Simulation summary

| Crystal | System | Method | Remark | Ground-state IAO charge of C [e] |
|---|---|---|---|---|
| nitrided SiO$_2$ on the 4H-SiC{0001} faces | C atom (bonded to 1 H at 1.09 Å and 3 Si at 2.00 to 2.02 Å; 3.0 Å from the defect's centre; 0.5 Å into the amorphous SiO2 from the interface at the Si face (0001) of 4H-SiC) at an O vacancy (charge 0; 2.0 Å into the amorphous SiO2 from the interface at the Si face (0001) of 4H-SiC) in a stack | HSE | one small model of the interface | -0.80 |